DFT results

According to r2SCAN+rVV10 on rescaled rev-vdW-DF2 geometries, the Ge_Mo defect 5.0 Å beneath the Si-terminated surface of tetragonal MoSi2(112) (remark: the same calculation in rev-vdW-DF2 missed its lab check on pure metals) has a substitution energy of Ge for Mo relative to bulk Ge and bulk Mo of 5.06 eV.
According to ωB97M-V//ωB97X-D3(BJ), the gas-phase dissociation Zr(MeCp)Me⁺ → ZrMe⁺ + MeCp (remark: not checked against measurements) has a 0 K dissociation energy of 5.03 eV.
At the DD-r2SCAN level, Y_Zn in zinc oxide (minimum-energy configuration at every charge state) (remark: not checked against measurements) shows a relaxation volume in charge state +1 with the Fermi level at the valence band maximum of 11.2 Å^3, a relaxation volume for q = +1, EF at the CBM of 13.7 Å^3, a strain derivative of the defect formation energy, dE_f/dε, for biaxial tension in the (001) plane, q = +1, EF at the VBM of -176 meV/% and a linear coefficient of E_f(ε) for uniaxial stress in the [100] direction, ε > 0 in tension, charge state +1, εF at the VBM of -48 meV/%.
At the PBE0-D3(BJ)//ωB97X-D3(BJ) level, the gas-phase dissociation WO → W + O (remark: not checked against measurements; includes a large, rough spin-orbit shift; a ground state's spin is unsure) shows a bond dissociation energy (BDE) at 0 K of 6.81 eV.
According to r2SCAN+rVV10, the reaction O-H* + RuO4 → O-RuO3(OH)* at a full inhibitor layer of 2,2,6,6-tetramethyl-3,5-heptanedione (enol) (bound by Hthd + OH* → C11H19O2* + H2O; 1.4 per nm²), less one molecule per cell, on amorphous SiO2 surface with an OH density of 4.1 nm⁻² (A = 1.45 nm² per cell) (remark: one patch of a glass that a learned potential made; the slab has a lower form) has a Bader atomic charge of the Ru atom taking part in the reaction, at the transition state of 2.45 e.
At the HSE06 (partly with r2SCAN force constants) + T-matrix and Boltzmann transport level, V on Sn's site in rutile SnO2 in P42/mnm (charge +1, no free-carrier scattering, 1e20 defects/cm³, averaged over directions) (remark: the same calculation in r2SCAN missed its lab check on dopants that give free carriers; the defect's scattering is probably a little low; the change in the bonds probably reaches beyond the atoms calculated; rough, as an atom is too loosely held to be harmonic) shows a κL (300 K, defect IFC perturbation only) of 35.3 W m-1 K-1.
According to transition-state theory on r2SCAN+rVV10, the reaction SiHCl(g) + H* → SiH2Cl* (insertion in a surface bond) at a surface Si atom on H/Si(111) (in-plane supercell area of 1.15 nm²) (remark: not checked against measurements) has a log_10 r for barrier crossing from the gas phase (r in s⁻¹ per unoccupied site, p = 1 Torr, T = 1000 °C) of 4.5.
According to RPBE//rev-vdW-DF2, the H-transfer step from adsorbed CH3NHCCH2 to the Co(0001) surface, CH3NHCCH2* → CH2CNHCH2* + H* has an activation energy from the adsorbed reactant of 1.08 eV.
According to transition-state theory on HSE06-D3(BJ)//r2SCAN+rVV10, bis(cyclopentadienyl)dimethylhafnium adsorbed on amorphous Ta2O5 surface with an OH density of 4.7 nm⁻² (A = 1.27 nm² per cell) (remark: not checked against measurements; one patch of a glass that a learned potential made; the slab has a lower form) has an Arrhenius Ea for molecular desorption at 250 °C of 1.45 eV, a log10 of the first-order rate constant for molecular desorption in s⁻¹ at 150 °C of 1.4, a log10 of the first-order rate constant for molecular desorption in s⁻¹ at 250 °C of 4.7, a log10 of the first-order rate constant for molecular desorption in s⁻¹ at 350 °C of 7.0 and a log10 of the first-order rate constant for molecular desorption in s⁻¹ at 450 °C of 8.5.
At the r2SCAN with semicore states level, an O atom (bonded to 3 Ga at 1.83 to 1.95 Å) in amorphous In-Ga-Zn oxide (In:Ga:Zn = 1:2:1) (defect-free, quenched sample 3) (remark: such values missed their lab check; a learned potential made the glass) shows an electric quadrupole coupling constant C_Q of the O-17 nucleus of 6.95 MHz.
According to r2SCAN+rVV10, the reaction Si-O + H2O → Si-OH + H-O of one molecule with one Si-O bond in amorphous Al2SiO5 (at one 1.61 Å bond picked as typical, with the attacked Si bonded to 4 O, and the leaving O to 2 Si at an angle of 144° to the bond, in the product) (remark: a learned potential made the glass) has a Bader charge on Si at the site of attack of 3.23 e, a leaving O Bader charge of -1.49 e, a q_Bader(O of the molecule) of -1.48 e and a Bader charge on the transferred H atom of 0.66 e.
According to RPBE, an individual Rh atom on an uncovered TaC(100) substrate (remark: the same calculation in r2SCAN+rVV10 missed its lab check on barriers) has a lowest hopping diffusion barrier of 0.405 eV.
According to DFT (PBEsol), the Ru vacancy at the basal ⟨a⟩ edge dislocation in Ru in P63/mmc (Burgers vector 1/3⟨11-20⟩, line along ⟨1-100⟩, glide plane (0001), one defect per 9.3 Å of line) (remark: the same calculation in r2SCAN missed its lab check in other metals) has a segregation energy to the dislocation, sign chosen so that positive means attraction of 2.06 eV.
At the rev-vdW-DF2//r2SCAN+rVV10 level, the etch step SOCl2(g) → Cl (on 2 Hf) + SOCl (on 2 Hf and 1 O) (SOCl2 breaking its S-Cl bond) on bare m-HfO2(001) surface (surface area of 1.06 nm² per cell) (remark: not checked against measurements; the surface is metastable, as it has a lower form) shows an adsorption energy of the unreacted molecule (negative = exothermic) of -1.21 eV and an energy of reaction, separated reactants to product of -2.72 eV.
According to transition-state theory on PBEsol, one Ir adatom on strained Rh(111) (εxx = εyy = +1.5%) (remark: not checked against measurements; functionals disagree on its spin) has a site-to-site jump frequency per path along the easiest direction at 25 °C of 1e+07 s⁻¹, a site-to-site jump frequency per path along the easiest direction at 100 °C of 1.3e+08 s⁻¹, a site-to-site jump frequency per path along the easiest direction at 250 °C of 2.2e+09 s⁻¹ and a site-to-site jump frequency per path along the easiest direction at 400 °C of 1.1e+10 s⁻¹.
According to hybrid DFT (HSE06), F on O's site in wurtzite BeO in P63mc (in its lowest form at each charge) (remark: not checked against measurements) has an ε(+1/-1) − E_VBM at ΔV/V = -1.5% (hydrostatic) of 7.899 eV, an ε(+1/-1) − E_VBM at ΔV/V = +1.5% (hydrostatic) of 7.753 eV, a defect level E(+1/-1) − Ev, (001) biaxial strain of -2% of 7.795 eV, a defect level E(+1/-1) − Ev, (001) biaxial strain of +2% of 7.698 eV, a (+1/-1) charge transition level above the VBM at -1% strain under uniaxial stress along [100], most favorable defect orientation of 7.825 eV and a (+1/-1) charge transition level above the VBM at +1% strain under uniaxial stress along [100], most favorable defect orientation of 7.798 eV.
According to r2SCAN+rVV10, the reaction Mg-O + H2O → Mg-OH + H-O of one molecule with one Mg-O bond in CaMgSi2O6 in the amorphous state (at one 2.1 Å bond picked for a low transition state, with the attacked Mg bonded to 4 O, and the leaving O to 1 Si, 1 Mg and 2 Ca at angles of 92°, 97° and 110° to the bond, in the product) (remark: a learned potential made the glass; other bonds change too; the molecule falls apart with next to no barrier) has a distance between the attacked Mg and the leaving O of 3.55 angstrom, a distance from the molecule-derived O to the attacked Mg site of 1.97 angstrom, a distance between the O of the molecule and the transferred H of 1.50 angstrom and a separation between the departing oxygen and the hydrogen being transferred of 1.05 angstrom.
According to optB88-vdW//rev-vdW-DF2, SiCl2CH2CHCH2 adsorbed on the Co/Si termination of CoSi(100) (remark: the same calculation in rev-vdW-DF2 missed its lab check) has a formation energy referenced to gas-phase CH4, SiH4, HCl and H2 of -1.18 eV.
At the rev-vdW-DF2//r2SCAN+rVV10 level, the reaction O-H* + Ru(tmm)(CO)3 → O-Ru(CO)3(tmm·H)* (Ru(tmm)(CO)3 = tricarbonyl(trimethylenemethane)ruthenium) at a full inhibitor layer of bis(dimethylamino)dimethylsilane (bound by SiMe2(NMe2)2 + H* → SiC4H12N* + C2H7N; 1.9 per nm²), less one molecule per cell, on non-crystalline RuO2 skin on Ru(0001) carrying 3.8 OH groups per nm² (native oxide of ruthenium, modelled) (A = 1.57 nm² per cell) (remark: not checked against measurements; from a constrained structure, not a true saddle; its electronic state is in doubt; one patch of a glass that a learned potential made; the true top may be higher) shows an ETS − E(separated reactants) of 0.23 eV, a surface reaction barrier starting from the adsorbed state of 0.91 eV and a TS energy on the inhibited surface relative to that on the uninhibited surface, each at its best site of 0.13 eV.
According to optB88-vdW//rev-vdW-DF2, the reaction AlCl2* + CuI* → AlCl2I* + Cu* on Al-terminated θ-CuAl2(001) (remark: this method puts whole depositions too far uphill; the surface itself rearranges) has a ΔE of reaction with adsorbates at infinite separation of 0.17 eV.
At the rev-vdW-DF2 level, Mo(N(CH3)2)4(NH) adsorbed on Mo/N-terminated β-Mo2N(001) (remark: this method missed its lab check) shows a formation energy w.r.t. Mo(s) + CH4(g) + NH3(g) + H2(g) of 3.98 eV.
According to HSE06 on r2SCAN geometries, a Ga atom (neighbours O at 1.83, 1.85 and 1.87 Å; H at 1.60 Å; nearest metal Zn at 2.89 Å; 1.6 Å from the defect) at an O vacancy holding one H (charge +1; as H on metal; the missing O was bonded to 1 In and 2 Ga; nearest metals Ga at 1.7 Å, In at 2.2 Å, Ga at 2.5 Å, Zn at 3.0 Å and Ga at 3.5 Å) in amorphous InGaZnO4 with a low mass density of 5.53 g cm⁻³ (remark: such values missed their lab check; a learned potential made the glass) has a NQCC C_Q for Ga-71 of 13.8 MHz and an EFG asymmetry parameter η of 0.76.
According to r2SCAN+rVV10, Sn-doped polar orthorhombic HfO2 (Pca2₁) with Sn on 6.25% of cation sites ((001) film, -2% epitaxial strain, one Hf30Sn2O64 SQS supercell) has an average transverse effective charge Z*T of Sn of 4.57 e, an average transverse effective charge Z*T of Hf of 5.20 e and an average transverse effective charge Z*T of O of -2.58 e.
According to DFT (r2SCAN), a Ga atom (bonded to 4 O; 3.93 Å from the defect) at an O vacancy (charge +2; the missing O was bonded to 3 Ga; nearest metals Ga at 2.0 Å, Ga at 2.2 Å, Ga at 2.3 Å, Ga at 3.2 Å and Ga at 3.9 Å) in amorphous In-Ga mixed oxide with a molar In-to-Ga ratio of 1:5 (remark: not checked against measurements; a learned potential made the glass; without the cell's charged background, about 0.2 eV higher per unit of positive charge; with the core hole its sign may differ) has an initial-state gallium 1s core-electron binding energy minus its mean value in the film without defects of 0.43 eV and a defect-induced initial-state shift in the Ga 1s binding energy of the same atom of 0.01 eV.